First-principles data

Compound  Theory  Remark  Result
the reaction HCN* → CN* + H* on Ru(10-15)  harmonic transition-state theory on r2SCAN+rVV10//rev-vdW-DF2  the same calculation in rev-vdW-DF2 missed its lab check on barriers  log10 of the forward rate constant in s⁻¹ (200 °C) 11.3; log10 of the forward rate constant in s⁻¹ (300 °C) 11.7; log10 of the forward rate constant in s⁻¹ (400 °C) 12.0; log10 of the backward rate constant in s⁻¹ (300 °C, per site at unit coverages) 6.2; log10 of the reaction probability per collision from the gas (300 °C) 0.0
reaction SiCl* + H* → HCl* + Si* on Mo(111)  harmonic transition-state theory on RPBE//rev-vdW-DF2  probably too high; only an estimate, as no saddle converged; a reactant or product has no intact minimum  log10 of the forward rate constant in s⁻¹ (200 °C, per site at unit coverages) 1.8; log10 of the forward rate constant in s⁻¹ (300 °C, per site at unit coverages) 4.0; log10 of the forward rate constant in s⁻¹ (400 °C, per site at unit coverages) 5.6
dissociation of adsorbed IrCl(CO)3 into adsorbed Ir(CO)3 and Cl on Ir(111)  harmonic transition-state theory on rev-vdW-DF2  this method missed its lab check on barriers; it probably has a faster way to split  log10 of the forward rate constant in s⁻¹ (200 °C) 11.3; log10 of the forward rate constant in s⁻¹ (300 °C) 11.5; log10 of the forward rate constant in s⁻¹ (400 °C) 11.7; log10 of the backward rate constant in s⁻¹ (300 °C, per site at unit coverages) 9.4; log10 of the reaction probability per collision from the gas (300 °C) 0.0
the reaction COH* → CO* + H* on Al/Rh-terminated RhAl(110)  harmonic transition-state theory on rev-vdW-DF2  this method missed its lab check on barriers  log10 of the forward rate constant in s⁻¹ (200 °C) 6.2; log10 of the forward rate constant in s⁻¹ (300 °C) 7.4; log10 of the forward rate constant in s⁻¹ (400 °C) 8.3; log10 of the backward rate constant in s⁻¹ (300 °C, per site at unit coverages) -7.4